First-principles data

| Crystal | Symmetry | Functional | Remark | Formation energy [eV per atom] |
|---|---|---|---|---|
| SnGe2Si2 | C2/m | GGA-PBEsol | - | 0.07 |
| KNaAuAsO4 | I-4, #82 | GGA-PBEsol | - | -1.22 |
| Zr3SnSe6Te2 | P1, #1 | rev-vdW-DF2 | - | -0.96 |
| Zn2Al3GaSe8 | R-3m, #166 | GGA-PBEsol | - | -0.73 |
| Cu4PtAg4 | I4/mmm, #139 | MACE-MPA-0 (machine-learned potential) | - | 0.04 |
| chalcopyrite CuGaS2 | I-42d, #122 | WC | doubtful: it includes the strain energy of another functional's geometry | -0.61 |
| LaCo2Ga5 | Immm, #71 | MS-B86bl | doubtful: it includes the strain energy of another functional's geometry | -0.48 |
| CaCuO2 | Cmmm, #65 | r2SCAN+rVV10 | - | -1.95 |
| Ca4H3F5 | P-43m, #215 | TM | - | -2.75 |
| Sr2RuH6 | Fm-3m, #225 | DFT-LDA | doubtful: it includes the strain energy of another functional's geometry | -0.74 |
| Zn2SSe | Pmn2_1, #31 | GGA-PBEsol | - | -0.73 |
| Sc8Ru2ZnCu | I4/mmm, #139 | SevenNet-0 (machine-learned potential) | - | -0.34 |
| TlInCdGeSe4 | I222, #23 | GGA-PBEsol | - | -0.36 |
| Zr2Ni4GaSb | P-3m1 | GGA-PBEsol | - | -0.62 |
| SrOsO3 | C2/m, #12 | MACE-MPA-0 (machine-learned potential) | - | -2.01 |
| BaSr3Ta4Ir4 | I4mm, #107 | GGA-PBEsol | - | -0.28 |
| Ag2HgSnS2Se2 | P1, #1 | PET-OMAD-S (machine-learned potential) | - | -0.20 |
| CaYS2 | P6_3/mmc, #194 | SevenNet-0 (machine-learned potential) | - | -2.01 |
| Pt4Ag2Se3S3 | P3m1, #156 | GGA-PBEsol | - | -0.32 |
| Na3CaYS4 | P-43m, #215 | PET-OMAD-S (machine-learned potential) | - | -1.35 |
| La3Li3Sb4 | I-43d, #220 | MACE-MPA-0 (machine-learned potential) | - | -0.87 |
| RbGaF3 | P-1, #2 | HSE06 hybrid DFT | doubtful: it includes the strain energy of another functional's geometry | -2.69 |
| GaAlS2Se | Cm, #8 | r2SCAN meta-GGA | - | -0.98 |
| Sr2WO5 | C2 | GGA-PBEsol | - | -2.74 |